r2SCAN meta-GGA gives PdCu2Ga3 [Pmc21] a reflectivity at 450 nm of 63 %, a reflectivity at 550 nm of 61 %, a reflectivity at 633 nm of 63 % and a reflectivity at 650 nm of 63 %.